First-principles data

At the r²SCAN + SOC level, NaLiSiF$_6$ [No. 149] shows a spin-orbit-induced spin splitting in the valence band of 0.00 meV and a CB spin splitting of 0.00 meV.
At the r²SCAN + SOC level, Pb$_4$O$_2$(SO$_4$)(OH)$_2$ [No. 2] shows a spin-orbit-induced spin splitting in the valence band of 0.00 meV, a coefficient α of the SOC-induced valence-band spin splitting of 0.00 eV Å, a CB spin splitting of 0.00 meV and a SOC-induced spin-splitting parameter α (conduction band) of 0.00 eV Å.
According to r2SCAN, Mn$_4$Zn$_2$CN [No. 164] has a ρλ figure of merit along the worst transport axis of 43.6 ×10⁻¹⁶ Ω m².
According to r2SCAN, V$_6$FePd [No. 200] has an average V Bader charge of 0.54 e, an average Fe Bader charge of -1.35 e and an average Pd Bader charge of -1.89 e.
At the r²SCAN+U+rVV10 shifted to the HSE06 gap level, thallium silver iron bromide (TlAgFeBr4) [I-4, No. 82] shows a RI (long-wavelength limit) of 1.92, an ε$_∞$ of 3.70, a refractive index n (λ = 589 nm) of 1.98, a double refraction at long wavelengths of 0.137, a double refraction for 589 nm light of 0.155 and an Abbe no. of 22.
According to r²SCAN+rVV10, CsBeUS$_4$ [No. 11] has a m$_e$* along a of 0.92 mₑ and an electron effective mass along b of 19 mₑ.
At the HSE06 level, La$_3$Pa$_2$UN$_6$ [No. 12] shows a calculated band gap of 0.0 eV.
At the r2SCAN level, Rh$_3$Pd$_2$Ga$_3$ [No. 71] shows a plasma frequency ω$_p$ of 3.76 eV, an rms Fermi velocity ⟨v_F²⟩^(1/2) of 3.31 ×10⁵ m/s, a ρ$_{0λ}$ product of 14.0 ×10⁻¹⁶ Ω m², a smallest principal plasma frequency of 3.08 eV, a maximum plasma frequency of 4.41 eV and a ρ × λ (best axis) of 9.91 ×10⁻¹⁶ Ω m².
According to r²SCAN+U, MgCrP2O7 [P-1] has a cell volume per atom of 11 Å³/atom.
At the r²SCAN+rVV10 level, HgZr$_2$Br$_4$ [No. 12] shows a number of electrons in occupied 5d states per Hg atom of 10, a mercury 5d band centre (filled states only, valence band top at zero) of -5.81 eV, a number of electrons in occupied 4d states per Zr atom of 3.0, a zirconium 4d band centre (filled states only, valence band top at zero) of -2.44 eV, a number of electrons in occupied 4p states per Br atom of 5.3 and a bromine 4p band centre (filled states only, valence band top at zero) of -4.78 eV.
At the r2SCAN level, BaC$_2$O$_4$ [No. 2] shows an E$_{form}$ of -2.0 eV/atom.
At the r2SCAN level, Mg$_7$Ag$_5$In [No. 44] shows an E$_{form}$ of -0.1 eV/atom.
According to r2SCAN, Sr$_4$Mg$_3$Ir$_2$ [No. 12] has a plasma frequency ω$_p$ of 2.56 eV, an rms Fermi velocity ⟨v_F²⟩^(1/2) of 3.70 ×10⁵ m/s, a ρ$_{0λ}$ product of 29.9 ×10⁻¹⁶ Ω m², a smallest principal plasma frequency of 2.22 eV, a maximum plasma frequency of 2.78 eV and a ρ × λ (best axis) of 24.8 ×10⁻¹⁶ Ω m².
At the r²SCAN shifted to the HSE06 gap level, YGeF$_7$ [No. 14] shows a RI (long-wavelength limit) of 1.46, an ε$_∞$ of 2.13, a refractive index n (λ = 589 nm) of 1.46, a double refraction at long wavelengths of 0.015, a double refraction for 589 nm light of 0.015 and an Abbe no. of 100.
At the r2SCAN level, Na$_2$Cu$_2$MnS$_4$ [No. 12] shows an average Bader volume per Na atom of 9.4 Å³, an average Bader volume per Cu atom of 12.0 Å³, an average Bader volume per Mn atom of 10.6 Å³ and an average Bader volume per S atom of 26.8 Å³.
According to r²SCAN+U, Sc2VMoO6 [R3] has a bulk/shear modulus ratio of 2.80, a compressional wave velocity of 7.81 km/s, a S-wave velocity V$_S$ of 3.84 km/s, an average elastic wave velocity v$_m$ of 4.32 km/s, a T$_D$ of 571 K and a minimum phonon thermal conductivity of 1.7 W/(m K).